## beta-Sn3N4 (P63/m), O substituting for N (site 1 of 2), 1 in 16
DFT (PBE) results
remark: doubtful
net spin magnetisation per cell: 0.002 μ_B
maximum site-projected spin moment: 0.000 μ_B

## GeSi$_{2}$N$_{4}$ (Cc), neutral N$_{\mathrm{Ge}}$ center, simulation box of 28 atoms
DFT (PBE) results
net spin magnetisation per cell: 1 μ_B
maximum site-projected spin moment: 0.241 μ_B